Simulation summary

[r²SCAN-L] stannite-type Cu₂ZnGeTe₄, Pt incorporated on the Zn sublattice, on 1 of 4 sublattice sites (remark: doubtful: it includes the strain energy of another functional's geometry): ΔE_sub = 0.98 eV
[rVV10] Fe₃GaAl (R3̄m, rhombohedral), Cd incorporated on the Al sublattice, 25% Cd doping: electronic DOS in a window of about ±0.4 eV centered on the Fermi energy = 0.837 states/eV per atom, electron spin polarization in an energy window around EF = -16.71 %, net spin magnetic moment per cell = 20.94 μ_B, highest spin moment of any atom = 1.837 μ_B
[DFT (r2SCAN)] MnNi3 (P63/mmc), Fe substituting for Mn, 1 in 6: electronic DOS in a window of about ±0.4 eV centered on the Fermi energy = 0.671 states/eV per atom, electron spin polarization in an energy window around EF = -47.57 %, net spin magnetic moment per cell = 33.52 μ_B, highest spin moment of any atom = 3.639 μ_B
[r²SCAN+D3(BJ)] Mo₂V₂S₃Se₅ (Pm, monoclinic), Bi incorporated on the vanadium sublattice (site 2 of 2), on 1 of 4 sublattice sites (remark: doubtful): net spin magnetic moment per cell = 2.316 μ_B
[DFT (r2SCAN)] Rh₃CoRu₄ (P2/m, monoclinic): mean separation ⟨d⟩ between cobalt and its 12 closest neighbors = 2.652 Å, mean separation ⟨d⟩ between ruthenium and its 12 closest neighbors = 2.665 Å
[hybrid DFT (HSE06)] Sc₂Zr₃Zn₂ (R3m, rhombohedral), (112̄0) surface, 7.2-Å-thick slab: work function φ = 3.87 eV
[PET-OMat-S (machine-learned potential)] YSc₈ (I4/mmm, tetragonal): elastic stiffness coefficient c44 = 31.10 GPa, Hill-averaged Poisson ratio = 0.311, longitudinal wave speed cL in a polycrystal = 4.774 km s⁻¹, shear sound speed (polycrystalline) = 2.499 km s⁻¹, Debye temperature ΘD from the average sound velocity = 282.9 K
[MACE-MPA-0 (machine-learned potential)] Ti₅NbCo₆ (Immm, orthorhombic): V/N = 13.3 Å3/atom
[DFT-PBEsol] Y₂IrNiAl (Imm2, orthorhombic): electronic DOS in a window of about ±0.4 eV centered on the Fermi energy = 0.749 states/eV per atom
[HSE06+D3] LaBiO₂IBr (Imm2, orthorhombic): median optical transition energy = 7.237 eV, mixing energy relative to LaBiO₂I₂ and LaBiO₂Br₂ in the P4mm structure = 4.521 meV per atom
[hybrid DFT (HSE06)] In₇GaAs₇Sb (Cm, monoclinic), Cd incorporated on the In sublattice (site 1 of 5), on 1 of 14 sublattice sites: calculated gap between the highest occupied and lowest unoccupied levels = 0.000 eV
[DFT (r2SCAN)] chalcopyrite zinc germanium phosphide, Ag incorporated on the Ge sublattice, on 1 of 8 sublattice sites (remark: doubtful: the moment doesn't fit the electron count, so bands are partly filled on this k-mesh): net spin magnetic moment per cell = 0.873 μ_B, highest spin moment of any atom = 0.084 μ_B
[hybrid DFT (HSE06)] Ti₃Nb₃C₂ (Pmm2, orthorhombic): calculated band gap = 0.00 eV
[DFT (r2SCAN)] In₂GaPSb₂ (P3m1, trigonal), neutral Ga-on-P antisite, 24 atoms per supercell, pure elements as reference: E_f = 1.59 eV
[r²SCAN+rVV10] Fe₃Co₄ (I4/mmm, tetragonal): electronic DOS in a window of about ±0.4 eV centered on the Fermi energy = 0.408 states/eV per atom, electron spin polarization in an energy window around EF = -36.30 %, highest spin moment of any atom = 3.073 μ_B
[hybrid DFT (HSE06)] CaPd₄Ga₂Al (R3̄m, rhombohedral), (101̄0) surface, 6.2-Å-thick slab: work function φ = 3.84 eV
[DFT-PBEsol] CrRu₅Al₄ (P4/mmm, tetragonal), (101) surface, 11.6-Å-thick slab: magnetic moment = 0.00 Bohr magnetons per atom
[DFT-PBEsol] HfTi₂N₃ (P4/nmm, tetragonal), O incorporated on the N sublattice (next to 6 Ti), on 1 of 24 sublattice sites: ΔE_sub = -1.63 eV
[DFT (r2SCAN)] KLi₂F₃ (I4/mmm, tetragonal), (100) surface, 5.6-Å-thick slab: surface formation energy = 0.51 J m⁻²
[DFT (r2SCAN)] HfTi₅N₆ (P4/mmm, tetragonal), S incorporated on the N sublattice (site 3 of 4), on 1 of 24 sublattice sites: electronic DOS in a window of about ±0.4 eV centered on the Fermi energy = 0.406 states/eV per atom
[vdW-DF-cx] Ti₄Co₃ (P6₃/m, hexagonal), (0001) surface, 4.2-Å-thick slab (remark: doubtful: it includes the strain energy of another functional's geometry): surface formation energy = 2.44 J m⁻²
[HISS] Sn₃Pt₂S₁₀ (C2/m, monoclinic), 2D slab, 2 monolayers: calculated direct band gap = 2.772 eV, harmonic mean of the directional hole effective masses = 1.420 m_0
[DFT-PBEsol] Ca₂AgGa₆Sn (C222, orthorhombic), Sr incorporated on the Ca sublattice, on 1 of 6 sublattice sites: cell parameter a = 6.149 Å, lattice parameter b = 6.146 Å, unit cell dimension c = 10.94 Å, mean dopant–neighbour distance over the 16 closest atoms = 3.413 Å, volumetric strain based on volume per atom = 0.820 %
[DFT (r2SCAN)] AgCu₃ (C2/m, monoclinic): electronic DOS in a window of about ±0.4 eV centered on the Fermi energy = 0.279 states/eV per atom